First-principles data

Calculations on the (110) surface of B2 CoTi (6.3 Å film) with vdW-DF2 yield a net magnetization of 0.05 μB/atom. Calculations on hcp nickel with WC yield a net magnetization of 0.62 μB/atom. In experiments on Ni (Fm-3m), the saturation moment per atom is 0.606 μB (at absolute zero). With WC, we obtain for the (101) surface of ThCr2Si2-type SrCo2P2 (space group I4/mmm) (3.5 Å film) a net magnetization of 0.34 μB/atom. With HSEsol, we obtain for HfVO₄ (space group No. 7) a net magnetization of 0.17 μB/atom. With DFT (LDA), we obtain for the (11-20) surface of NiAs-type CrTe (space group P63/mmc) (4.0 Å film) a net magnetization of 1.81 μB/atom. With DFT-PBE, we obtain for the (001) surface of Cu2Sb-type manganese aluminum germanide (11.7 Å film) a net magnetization of 0.71 μB/atom. Calculations on the (001) surface of PtNi₂ (space group No. 10) (6.3 Å film) with DFT-PBEsol yield a net magnetization of 0.58 μB/atom. With DFT-PBE, we obtain for MnFeAlGaF₁₀ (space group No. 8) a net magnetization of 0.64 μB/atom. With DFT-r2SCAN, we obtain for the (010) surface of CoNiCu (space group No. 44) (9.0 Å film) a net magnetization of 0.87 μB/atom. With vdW-DF2, we obtain for BaSrCuO₃ (space group No. 59) (remark: doubtful) a net magnetization of 0.00 μB/atom. With DFT-r2SCAN, we obtain for the (001) surface of Ir₂Co₃ (space group No. 71) (6.5 Å film) a net magnetization of 1.60 μB/atom. With DFT-PBE, we obtain for CoAu (space group No. 123) a net magnetization of 0.86 μB/atom. With DFT-r2SCAN, we obtain for VNbO₄ (space group No. 119) a net magnetization of 0.33 μB/atom. With DFT-PBEsol, we obtain for the (001) surface of epsilon-FeSi (space group P213) (4.4 Å film) a net magnetization of 0.74 μB/atom. With DFT-PBEsol, we obtain for CoCuAl (space group No. 216) a net magnetization of 0.20 μB/atom. Calculations on a free-standing 2D crystal of HfVS₄ (space group No. 12) (1 layer) with DFT-r2SCAN yield a net magnetization of 0.17 μB/atom. Calculations on the (100) surface of CaMn₂Ge₂ (space group No. 139) (7.9 Å film) with DFT (LDA) yield a net magnetization of 0.97 μB/atom. Calculations on iron monoselenide (space group No. 194) with DFT (LDA) yield a net magnetization of 0.86 μB/atom. With DFT-PBEsol, we obtain for the (110) surface of bcc elemental iron (4.0 Å film) a net magnetization of 2.65 μB/atom. With optB86b-vdW, we obtain for Mn₃Sn (space group No. 194) a net magnetization of 1.30 μB/atom. With DFT-r2SCAN, we obtain for Mn₃Co₃S₂O₄ (space group No. 12) a net magnetization of 1.20 μB/atom. Calculations on a free-standing 2D crystal of MnSSe (space group No. 10) (2 layers) with DFT (LDA) yield a net magnetization of 0.87 μB/atom. Calculations on the (100) surface of O'3-sodium nickel dioxide (space group No. 12) (10.1 Å film) with DFT-HSE06 yield a net magnetization of 0.25 μB/atom. With DFT-PBE, we obtain for the (100) surface of VTaO₄ (space group No. 65) (13.1 Å film) a net magnetization of 0.31 μB/atom.